Simulation summary

## rhombohedral LiGd2FeO6 (space group R-3, #148)
r2SCAN+U results
energy above hull: 28 meV/atom
density: 7.43 g/cm³

## rhombohedral Rb3La3ZrTe8 (space group R-3m, #166)
r2SCAN+rVV10 results
calculated band gap: 1.4 eV

## monoclinic Ba3In7Ga4 (space group C2/m, #12)
r2SCAN results
mean Bader charge (Ba): 1.18 e
mean Bader charge (In): -0.22 e
mean Bader charge (Ga): -0.50 e

## tetragonal AcHg2Al2 (space group P4/nmm, #129)
r2SCAN results
states at the Fermi level per eV per atom of its element (Ac 6d): 0.51
states at the Fermi level per eV per atom of its element (Ac 5f): 0.11
states at the Fermi level per eV per atom of its element (Hg 5d): 0.026
states at the Fermi level per eV per atom of its element (Al 3p): 0.29

## tetragonal Rb2K3S3 (space group I4/m, #87)
r2SCAN+rVV10 results
energy above hull: 1 meV/atom
cohesive energy: 2.94 eV/atom
density: 2.74 g/cm³

## monoclinic ZnSc2(SeO3)4 (space group Pc, #7)
r2SCAN results
mean Bader charge (Zn): 1.41 e
mean Bader charge (Sc): 2.17 e
mean Bader charge (Se): 2.13 e
mean Bader charge (O): -1.19 e

## Mn2Au4Zn3 (space group C2/m)
r2SCAN results
states at Fermi level with spin-orbit coupling: 0.38 per eV per atom

## Na6BaO4 (space group P42/nmc)
HSE06 results
calculated band gap: 3.0 eV